Simulation summary

hybrid DFT (HSE06) predicts that NaYPO₄F (space group C2/m) has a computed least direct gap of 7.56 eV, a computed band gap with spin-orbit coupling of 7.49 eV, a density of 3.88 g/cm³ and an energy above competing phases of 4 meV/atom.
DFT (r2SCAN) predicts that Ti₄Rb₂O₉ (space group C2/m) (remark: without LO-TO splitting) has a top optical phonon of 914 cm⁻¹.
HSE06 with spin-orbit coupling where it matters, at 300 K predicts that Zr₂Ba₃O₇ (space group I4/mmm) has a density-of-states mass of the electrons in HSE06 of 1.05 mₑ.
r2SCAN+rVV10 gives Zr5Sb3 (space group Pnma) a shear modulus of 48 GPa and a Young's modulus of 127 GPa.
DFT (r2SCAN) predicts that Sr₂As₂O₇ (space group C2/m) has a density of 4.06 g/cm³, an energy above competing phases of 38 meV/atom and a cohesive energy of 4.90 eV/atom.
r2SCAN+rVV10 gives Hg8Cd7MoTe8S8 (space group P1) a volume of 29.6 Å³ per atom.
hybrid DFT (HSE06) predicts that ZrHf₂N₄ (space group Cmcm) has a computed least direct gap of 1.01 eV, a density of 10.03 g/cm³ and an energy above competing phases of 7 meV/atom.
G0W0@r2SCAN gives Na2AsSe2S (space group C2/m) a computed band gap by G0W0 of 2.70 eV.
r2SCANh gives Cd₈Be₈Ge₁₆AsP₃₁ (space group P1) a volume of 19.9 Å³ per atom.
r2SCAN+rVV10 gives ZrGeTe₃ (space group Pnma) a density of 5.71 g/cm³, an energy above competing phases of 57 meV/atom and a cohesive energy of 4.13 eV/atom.
r2SCAN+rVV10 predicts that InKSb (space group P6₃/mmc) (no spin) has an energy of formation of -0.33 eV per atom.
BEEF-vdW, on RPBE's structures gives a (010) slab of Ti₂ZrS (space group Cmcm) an adsorption energy of H by BEEF-vdW of -1.05 eV.
RPBE predicts that a (112̄2) slab of Sn₆Mn₆Sm (space group P6/mmm) has a surface energy of 0.97 J/m².
DFT (r2SCAN) predicts that PdBaGe (space group P2₁3) has a computed band gap of 0.00 eV.
rev-vdW-DF2 predicts that Dy3P2 (space group P-3m1) (remark: 4f levels left out) has a computed band gap of 0.00 eV.
G0W0@r2SCAN, with the vacuum from r2SCAN predicts that a (001) slab of VCa₃N₃ (space group Cmcm) (atoms: as cut) has an ionisation energy by G0W0 of 3.73 eV and an electron affinity by G0W0 of 2.06 eV.
r2SCAN+rVV10 gives a (102) slab of AlMg₂AgS₄ (space group I4̄2m) an ionization potential of 5.86 eV.
r2SCAN+rVV10 gives InZn₃La (space group Cmme) a volume of 20.7 Å³ per atom.
DFT (r2SCAN) gives Co₁₀FeB₃ (space group Fm3̄m) a shear modulus of 85 GPa and a Young's modulus of 226 GPa.
DFT (r2SCAN) predicts that YTa2N4 (space group Cmcm) has a volume of 11.7 Å³ per atom.
DFT (r2SCAN) gives ZrHfO₄ (space group Cmmm) an energy of formation of -3.74 eV per atom.
r2SCAN+U gives WLu₂O₆ (space group P2/c) an energy of formation of -3.28 eV per atom.
r2SCAN+rVV10 gives the (0001) surface of RbYO2 (space group R-3m) a surface energy of 0.77 J/m².
r2SCAN+rVV10 predicts that SrB2S4 (space group R-3) has an elongation of the equilibrium shape of 1, a flatness of the equilibrium shape of 1.99, a share of the equilibrium shape on its main form of face of 63 %, a mean surface energy of the equilibrium shape of 0.382 J/m², a formation energy of a 5 nm particle of -1.011 eV per atom and a sphericity of the equilibrium shape of 0.83.
r2SCAN+rVV10 gives ZrCu₄S₄ (space group I4̄2m) a net moment of 0.00 μB per atom.
DFT (r2SCAN) gives YNaSe₂ (space group Pmmn) a shear modulus of 28 GPa and a Young's modulus of 68 GPa.
DFT (r2SCAN) predicts that a (100) slab of Sr₆GeO₈ (space group Fm3̄m) (remark: with the H2O split) has an adsorption energy of H2O on a metal or metalloid ion of -1.84 eV.
HSE06+D3 predicts that PbSb₂Te₄ (space group R3̄m) has an energy of formation of -0.21 eV per atom.
DFT (r2SCAN) predicts that a (010) slab of RhCo₈Ge₈Te₇ (space group P1) has a surface energy of 0.57 J/m².
DFT (r2SCAN) gives PtCaSi₃ (space group I4mm) an energy of formation of -0.68 eV per atom.
DFT (r2SCAN) gives HgRu₄₇Co₁₆ (space group Cm) a shear modulus of 150 GPa and a Young's modulus of 382 GPa.
r2SCAN+rVV10 predicts that Zn₄Ti (space group Imma) has an energy of formation of -0.17 eV per atom.